Simulation summary

r2SCAN+rVV10 gives CdZnS$_2$ (space group P3m1) a lowest zone-center optical phonon frequency (negative if imaginary) of 51.61 cm-1.
MACE-MPA-0 (machine-learned potential) gives Sc$_2$BiAlO$_6$ (space group R3) a lowest zone-center optical phonon frequency (negative if imaginary) of 124.6 cm-1.
MACE-MPA-0+D3(BJ) (machine-learned potential) predicts that CuSbPBr (space group P3m1) has a lowest zone-center optical phonon frequency (negative if imaginary) of 44.45 cm-1.
PET-OMat-S (machine-learned potential) gives AgCuS (space group Cmcm) (+3% biaxial strain parallel to (001)) a lowest zone-center optical phonon frequency (negative if imaginary) of 38.27 cm-1.
MACE-MPA-0 (machine-learned potential) predicts that In$_2$CO$_3$ (space group P6$_3$/mcm) has a lowest zone-center optical phonon frequency (negative if imaginary) of -126.0 cm-1.
PET-OMat-S (machine-learned potential) predicts that a 2D form of MoS$_2$ (+2.4% in-plane biaxial strain) has a lowest zone-center optical phonon frequency (negative if imaginary) of 265.5 cm-1.
MACE-MPA-0 (machine-learned potential) predicts that MgCoO$_2$ (space group Ama2) has a lowest zone-center optical phonon frequency (negative if imaginary) of 37.88 cm-1.
rev-vdW-DF2 gives MgSnN2 (space group P3m1) a lowest zone-center optical phonon frequency (negative if imaginary) of 126.7 cm-1.
MACE-MPA-0 (machine-learned potential) gives ScInGa$_2$O$_6$ (space group R3) a lowest zone-center optical phonon frequency (negative if imaginary) of 139.8 cm-1.
MACE-MPA-0 (machine-learned potential) gives Sr$_3$ZrTi$_2$O$_9$ (space group P4/mmm) a lowest zone-center optical phonon frequency (negative if imaginary) of -212.5 cm-1.
r2SCAN+rVV10 gives WMoS$_2$Te$_2$ (space group P-6m2) a lowest zone-center optical phonon frequency (negative if imaginary) of 24.31 cm-1.
SevenNet-l3i5 (machine-learned potential) gives HfSnS$_4$ (space group Pc) a lowest zone-center optical phonon frequency (negative if imaginary) of 46.46 cm-1.
PBEsol predicts that zircon-type ScPO$_4$ (space group I4$_1$/amd) (+1% biaxial strain parallel to (001)) has a lowest zone-center optical phonon frequency (negative if imaginary) of 125.7 cm-1, a mean electronic dielectric constant ε$_∞$ of 3.818, a directionally averaged long-wavelength refractive index of 1.954 and a birefringence n$_∥$ − n$_⊥$ relative to the optic axis of 0.152.
r²SCAN predicts that LaSO (space group Cmce) (+1.5% axial strain in the [100] direction) has a lowest zone-center optical phonon frequency (negative if imaginary) of 100.5 cm-1.
PBEsol predicts that TiCu (space group P6$_3$/mmc) has a lowest zone-center optical phonon frequency (negative if imaginary) of 122.9 cm-1.
PBEsol predicts that L12 PdCu$_3$ (-1% biaxial strain parallel to (001)) has a lowest zone-center optical phonon frequency (negative if imaginary) of 151.7 cm-1.
SevenNet-0 (machine-learned potential) gives VNiGeSi (space group Pm) a lowest zone-center optical phonon frequency (negative if imaginary) of 89.51 cm-1.
PET-OMAD-S (machine-learned potential) gives Mg$_3$Hg$_3$S$_5$Se (space group P3m1) a lowest zone-center optical phonon frequency (negative if imaginary) of -75.41 cm-1.
MACE-MPA-0 (machine-learned potential) predicts that LaSi$_2$TaO$_8$ (space group I-4m2) has a lowest zone-center optical phonon frequency (negative if imaginary) of 110.5 cm-1.
PBEsol predicts that zinc blende CdSe (+2% equibiaxial strain in (001), other strain components zero) has a lowest zone-center optical phonon frequency (negative if imaginary) of 153.9 cm-1.
PBE predicts that TiWO$_5$ (space group I4mm) has a lowest zone-center optical phonon frequency (negative if imaginary) of -178.4 cm-1.
r²SCAN gives Al4P3As (space group Amm2) (on the lattice of Ga4P3As) a lowest zone-center optical phonon frequency (negative if imaginary) of 91.40 cm-1, a mean electronic dielectric constant ε$_∞$ of 7.516 and a directionally averaged long-wavelength refractive index of 2.741.
WC predicts that 2H-SiGe has a lowest zone-center optical phonon frequency (negative if imaginary) of 65.54 cm-1.
PBE predicts that PbGeC2 (space group P-4m2) (+2% uniaxial strain along [110]) has a lowest zone-center optical phonon frequency (negative if imaginary) of 125.0 cm-1.
PBE+D3(BJ) predicts that PbSiAs2 (space group R3m) (+1.5% biaxial strain in the (0001) plane) has a lowest zone-center optical phonon frequency (negative if imaginary) of 42.92 cm-1.
PBEsol gives cubic SrCl$_2$ (+1% biaxial strain parallel to (001)) a lowest zone-center optical phonon frequency (negative if imaginary) of 135.0 cm-1, a mean electronic dielectric constant ε$_∞$ of 2.995, a directionally averaged long-wavelength refractive index of 1.731 and a birefringence n$_∥$ − n$_⊥$ relative to the optic axis of -0.003. In experiments on unstrained SrCl2 (Fm-3m), the electronic permittivity is 2.86 (single crystal, 300 K, from classical oscillator fit to measured reflectivity, far-infrared reflectivity) and the refractive index is 1.65 (at 589 nm).
LDA gives InAlPAs (space group R3m) (-1% biaxial strain parallel to (0001)) a lowest zone-center optical phonon frequency (negative if imaginary) of 67.22 cm-1.
LDA gives WC-type NbN a lowest zone-center optical phonon frequency (negative if imaginary) of 535.0 cm-1.
MACE-MPA-0 (machine-learned potential) gives Ba$_2$TiPbO$_6$ (space group Fm-3m) a lowest zone-center optical phonon frequency (negative if imaginary) of 47.30 cm-1.
Stillinger-Weber (force field) predicts that Hg3S2Se (space group Cm) has a lowest zone-center optical phonon frequency (negative if imaginary) of 47.92 cm-1.
GFN1-xTB (tight binding) predicts that wurtzite GaN (space group P63mc) (-2% biaxial strain in the (0001) plane) has a lowest zone-center optical phonon frequency (negative if imaginary) of 98.08 cm-1.
PET-OMat-S (machine-learned potential) predicts that YSc$_2$N$_3$ (space group I4/mmm) (+2.4% equibiaxial strain in (001), other strain components zero) has a lowest zone-center optical phonon frequency (negative if imaginary) of -30.85 cm-1.